Simulation summary

According to PBEsol, cesium potassium palladium chloride (CsKPdCl$_{4}$) (Imma, no. 74) has a mean electron effective mass of 1.19 electron masses.